First-principles data

amorphous GaZnO_x (Ga/Zn = 1/1), O atom (bonded to 4 Zn; 3.25 Å from the defect) at interstitial H (charge -1; as a hydroxyl; nearest metals Zn at 2.3 Å, Zn at 2.4 Å, Ga at 2.6 Å, Zn at 2.9 Å and Ga at 2.9 Å) by DFT (r2SCAN) (remark: not checked against measurements; a learned potential made the glass; metals trap two of the electrons; includes a lasting rearrangement of the glass; without the cell's charged background, about 0.2 eV higher per unit of positive charge; with the core hole its sign may differ) → initial-state O 1s binding-energy shift (relative to its element's mean in the defect-free film) -0.51 eV, initial-state O 1s binding-energy shift (relative to the same atom without the defect) -0.26 eV
amorphous 3:2:1 indium-gallium-zinc oxide, O atom (bonded to 1 In and 2 Ga; 3.20 Å from the defect) at an O vacancy (charge +2; the missing O was bonded to 1 In and 2 Ga; nearest metals In at 1.9 Å, Ga at 2.2 Å, Ga at 2.7 Å, Ga at 3.4 Å and Ga at 3.5 Å) by DFT (r2SCAN) (remark: not checked against measurements; a learned potential made the glass; includes a lasting rearrangement of the glass; without the cell's charged background, about 0.2 eV higher per unit of positive charge; with the core hole its sign may differ) → initial-state O 1s binding-energy shift (relative to its element's mean in the defect-free film) -0.29 eV, initial-state O 1s binding-energy shift (relative to the same atom without the defect) -0.27 eV
amorphous InGaO_x (In/Ga = 2/1), O atom (neighbours Ga at 1.93 Å (which has 4 O), In at 2.11 Å (5 O), In at 2.23 Å (5 O), In at 2.31 Å (6 O); 2.26 Å from the defect) at an O vacancy holding one H (charge +1; as H on metal; the missing O was bonded to 4 In; nearest metals In at 2.1 Å, In at 2.1 Å, In at 2.4 Å, In at 2.5 Å and Ga at 3.4 Å) by DFT (r2SCAN) (remark: not checked against measurements; a learned potential made the glass; without the cell's charged background, about 0.2 eV higher per unit of positive charge; with the core hole its sign may differ) → initial-state O 1s binding-energy shift (relative to its element's mean in the defect-free film) 0.42 eV, initial-state O 1s binding-energy shift (relative to the same atom without the defect) 0.79 eV
amorphous InGaO_x (In/Ga = 3/1), O atom (bonded to 1 In and 2 Ga; 3.23 Å from the defect) at an O vacancy (charge +2; the missing O was bonded to 3 In; nearest metals In at 2.4 Å, In at 2.6 Å, In at 2.8 Å, In at 2.8 Å and Ga at 2.9 Å) by DFT (r2SCAN) (remark: not checked against measurements; a learned potential made the glass; without the cell's charged background, about 0.2 eV higher per unit of positive charge; with the core hole its sign may differ) → initial-state O 1s binding-energy shift (relative to its element's mean in the defect-free film) 0.52 eV, initial-state O 1s binding-energy shift (relative to the same atom without the defect) -0.09 eV
amorphous GaZnO_x (Ga/Zn = 1/5), O atom (bonded to 1 Ga and 2 Zn; 2.56 Å from the defect) at interstitial H (charge +1; as a hydroxyl; nearest metals Zn at 2.6 Å, Zn at 2.6 Å, Zn at 2.7 Å, Zn at 3.1 Å and Ga at 3.4 Å) by DFT (r2SCAN) (remark: not checked against measurements; a learned potential made the glass; includes a lasting rearrangement of the glass; without the cell's charged background, about 0.2 eV higher per unit of positive charge; with the core hole its sign may differ) → initial-state O 1s binding-energy shift (relative to its element's mean in the defect-free film) -0.63 eV, initial-state O 1s binding-energy shift (relative to the same atom without the defect) -0.13 eV
amorphous In-Zn oxide (In:Zn = 1:3), O atom (bonded to 2 In and 2 Zn; 3.39 Å from the defect) at interstitial H (charge +1; as a hydroxyl; nearest metals Zn at 2.4 Å, Zn at 2.5 Å, In at 2.6 Å, In at 2.7 Å and In at 2.7 Å) by DFT (r2SCAN) (remark: not checked against measurements; a learned potential made the glass; without the cell's charged background, about 0.2 eV higher per unit of positive charge; with the core hole its sign may differ) → initial-state O 1s binding-energy shift (relative to its element's mean in the defect-free film) 0.36 eV, initial-state O 1s binding-energy shift (relative to the same atom without the defect) 0.18 eV
amorphous InZnO_x (In/Zn = 2/1), O atom (bonded to 1 In and 3 Zn; 2.74 Å from the defect) at interstitial H (charge -1; as H on metal; nearest metals In at 1.9 Å, In at 2.0 Å, In at 2.2 Å, In at 3.0 Å and Zn at 3.3 Å) by DFT (r2SCAN) (remark: not checked against measurements; a learned potential made the glass; usually not the lowest form at this charge; includes a lasting rearrangement of the glass; without the cell's charged background, about 0.2 eV higher per unit of positive charge; with the core hole its sign may differ) → initial-state O 1s binding-energy shift (relative to its element's mean in the defect-free film) 0.16 eV, initial-state O 1s binding-energy shift (relative to the same atom without the defect) -0.01 eV
amorphous 10:1:1 indium-gallium-zinc oxide, O atom (bonded to 3 In and 1 Ga; 2.95 Å from the defect) at an O vacancy (charge +2; the missing O was bonded to 3 In and 1 Ga; nearest metals Ga at 2.2 Å, In at 2.3 Å, In at 2.8 Å and Ga at 3.9 Å) by DFT (r2SCAN) (remark: not checked against measurements; a learned potential made the glass; includes a lasting rearrangement of the glass; without the cell's charged background, about 0.2 eV higher per unit of positive charge; with the core hole its sign may differ) → initial-state O 1s binding-energy shift (relative to its element's mean in the defect-free film) 0.56 eV, initial-state O 1s binding-energy shift (relative to the same atom without the defect) 0.03 eV
amorphous GaZnO_x (Ga/Zn = 2/1), O atom (bonded to 3 Ga; 3.56 Å from the defect) at an O vacancy (charge 0; the missing O was bonded to 3 Ga; nearest metals Ga at 1.4 Å, Ga at 1.6 Å, Ga at 2.0 Å, Zn at 3.4 Å and Ga at 3.5 Å) by DFT (r2SCAN) (remark: not checked against measurements; a learned potential made the glass; with the core hole its sign may differ) → initial-state O 1s binding-energy shift (relative to its element's mean in the defect-free film) -0.78 eV, initial-state O 1s binding-energy shift (relative to the same atom without the defect) -0.27 eV
amorphous InGaO_x (In/Ga = 1/5), O atom (bonded to 2 Ga; 2.83 Å from the defect) at an O vacancy holding one H (charge -1; as H on metal; the missing O was bonded to 1 In and 2 Ga; nearest metals Ga at 1.8 Å, In at 2.1 Å, Ga at 2.1 Å, Ga at 3.4 Å and Ga at 3.6 Å) by DFT (r2SCAN) (remark: not checked against measurements; a learned potential made the glass; metals trap two of the electrons, and in HSE06 such forms are almost never as stable as charge +1; without the cell's charged background, about 0.2 eV higher per unit of positive charge; with the core hole its sign may differ) → initial-state O 1s binding-energy shift (relative to its element's mean in the defect-free film) -1.31 eV, initial-state O 1s binding-energy shift (relative to the same atom without the defect) -0.01 eV
amorphous InZnO_x (In/Zn = 5/1), O atom (bonded to 4 In; 2.82 Å from the defect) at interstitial H (charge -1; as a hydroxyl; nearest metals Zn at 2.6 Å, In at 2.6 Å, In at 2.7 Å, In at 2.8 Å and In at 2.8 Å) by DFT (r2SCAN) (remark: not checked against measurements; a learned potential made the glass; it may ionize in a larger cell; metals trap two of the electrons, and in HSE06 such forms are almost never as stable as charge +1; includes a lasting rearrangement of the glass; without the cell's charged background, about 0.2 eV higher per unit of positive charge; with the core hole its sign may differ) → initial-state O 1s binding-energy shift (relative to its element's mean in the defect-free film) -0.06 eV, initial-state O 1s binding-energy shift (relative to the same atom without the defect) -0.20 eV
amorphous GaZnO_x (Ga/Zn = 5/1), O atom (bonded to 3 Ga; 2.77 Å from the defect) at an O vacancy holding one H (charge -1; as H on metal; the missing O was bonded to 3 Ga and 1 Zn; nearest metals Ga at 1.6 Å, Ga at 1.7 Å, Ga at 2.3 Å, Zn at 2.6 Å and Ga at 3.4 Å) by DFT (r2SCAN) (remark: not checked against measurements; a learned potential made the glass; metals trap two of the electrons; without the cell's charged background, about 0.2 eV higher per unit of positive charge; with the core hole its sign may differ) → initial-state O 1s binding-energy shift (relative to its element's mean in the defect-free film) 0.11 eV, initial-state O 1s binding-energy shift (relative to the same atom without the defect) -0.01 eV